* a-SiO2 (4.1 F/nm²), etch step (*O)2SiF2 + HF(g) + NH3(g) → (*O)SiF3 + *OH + NH3(g) (HF breaking the Si-O back bond, with NH3 as the proton's relay), Si site with initial bond lengths Si-F 1.56, 1.58 Å and Si-O 1.60, 1.61 Å, breaking the 1.61 Å bond, 1.45 nm² cell: HSE06-D3(BJ)//r²SCAN+rVV10 (remark: not checked against measurements; a lower adsorbed state, with the proton already passed, may exist; one patch of a glass that a learned potential made; one site of one small amorphous model; the surface is metastable, as it has a lower form) co-adsorption energy of both molecules before reaction (negative if bound) -1.21 eV
* Si(111) whose top-layer Si atoms each carry one H, etch step (*Si)SiBr3 + HF(g) + H2O(g) → *SiH + H2O(g) + SiBr3F(g) (HF breaking the last Si-Si back bond, with H2O as the proton's relay), A = 1.15 nm² per surface cell: HSE06-D3(BJ)//r²SCAN+rVV10 (remark: not checked against measurements) co-adsorption energy of both molecules before reaction (negative if bound) -0.72 eV, reaction energy (from the separated reactants to the separated products) -0.45 eV, reaction energy (from the separated reactants to the adsorbed products, before desorption) -1.03 eV, desorption energy of both gaseous products 0.58 eV
* amorphous Si3N4 with 4.3 NH2 and 4.3 NH per nm², etch step (*N)3SiF + HF(g) + NH3(g) → (*N)2SiF2 + *NH + NH3(g) (HF breaking the Si-N back bond, with NH3 as the proton's relay), at the Si that starts bonded to F at 1.61, N at 1.74, N at 1.74 and N at 1.75 Å, whose 1.74 Å bond breaks, 1.16 nm² cell: rev-vdW-DF2//r²SCAN+rVV10 (remark: not checked against measurements; one patch of a glass that a learned potential made; one site of one small amorphous model; the surface is metastable, as it has a lower form) co-adsorption energy of both molecules before reaction (negative if bound) -1.39 eV